formula; space group; case; functional; remark; result
titanium rhenium silicide TiRe4Si5; Cmmm, orthorhombic; H interstitial (H_i); DFT-r2SCAN; -; "volume that one added H atom takes up 4.2 Å³; change of the cell's net moment with one H atom added 0.73 μB"
LaCeAl2O6; R32; interstitial H; r²SCAN+U; -; "volume that one added H atom takes up 5.8 Å³; change of the cell's net moment with one H atom added 0.95 μB"
rocksaline MgMoN2; -; H interstitial (H_i); DFT-r2SCAN; -; "volume that one added H atom takes up 4.3 Å³; change of the cell's net moment with one H atom added 0.00 μB"
antifluorite Ca2Ge; -; H interstitial (H_i); DFT-r2SCAN; -; "volume that one added H atom takes up -1.3 Å³; change of the cell's net moment with one H atom added 0.00 μB"
thortveitite-type In2Si2O7; -; H interstitial (H_i); DFT-r2SCAN; -; "volume that one added H atom takes up 11.3 Å³; change of the cell's net moment with one H atom added 0.00 μB"
ZnAl2SnP4; I-4; interstitial H; DFT-r2SCAN; -; "volume that one added H atom takes up 11.2 Å³; change of the cell's net moment with one H atom added 0.00 μB"
Tl4PbTe3; I4/mcm; interstitial H; r²SCAN+rVV10; -; "volume that one added H atom takes up 16.9 Å³; change of the cell's net moment with one H atom added 0.00 μB"
magnesium gallium nitride MgGa2N2; P3m1, trigonal; H interstitial (H_i); DFT-r2SCAN; -; "volume that one added H atom takes up 8.0 Å³; change of the cell's net moment with one H atom added 0.00 μB"
GaAlP2; I-42d; interstitial H; r²SCAN+rVV10; -; "volume that one added H atom takes up 8.2 Å³; change of the cell's net moment with one H atom added 0.00 μB"
titanium osmium silicide Ti2Os3Si; P-3m1, trigonal; H interstitial (H_i); DFT-r2SCAN; -; "volume that one added H atom takes up 2.4 Å³; change of the cell's net moment with one H atom added 0.00 μB"
InMo3Te3; P63/m; interstitial H; r²SCAN+rVV10; -; "volume that one added H atom takes up 1.4 Å³; change of the cell's net moment with one H atom added 0.00 μB"
ordered In0.5Al1.5O3; R3, rhombohedral; H interstitial (H_i); SCAN; in a cell of 20 atoms; volume that one added H atom takes up 18.4 Å³
hafnium nitride Hf3N4; C2/m, monoclinic; H interstitial (H_i); DFT-r2SCAN; -; "volume that one added H atom takes up -0.6 Å³; change of the cell's net moment with one H atom added 0.00 μB"
aluminum vanadium oxide Al2VO4; P4_122, tetragonal; H interstitial (H_i); r²SCAN+U; -; "volume that one added H atom takes up 3.1 Å³; change of the cell's net moment with one H atom added 1 μB"
ReAlSi; P4/nmm; interstitial H; DFT-r2SCAN; -; "volume that one added H atom takes up 3.4 Å³; change of the cell's net moment with one H atom added 0.00 μB"
MgZnSiO4; Imma, orthorhombic; H interstitial (H_i); DFT-r2SCAN; in a cell of 28 atoms; volume that one added H atom takes up 11.3 Å³
tungsten nitride WN2; P6_422, hexagonal; H interstitial (H_i); DFT-r2SCAN; -; "volume that one added H atom takes up -9.6 Å³; change of the cell's net moment with one H atom added 0.00 μB"
MgBeSn2P4; I-4; interstitial H; DFT-r2SCAN; -; "volume that one added H atom takes up 13.9 Å³; change of the cell's net moment with one H atom added 0.00 μB"
ordered In0.2Al0.8N; I-4, tetragonal; H interstitial (H_i); DFT-r2SCAN; -; "volume that one added H atom takes up 6.4 Å³; change of the cell's net moment with one H atom added 0.93 μB"
BeInAlSiN4; Pc, monoclinic; H interstitial (H_i); DFT-r2SCAN; -; "volume that one added H atom takes up 10.1 Å³; change of the cell's net moment with one H atom added 0.00 μB"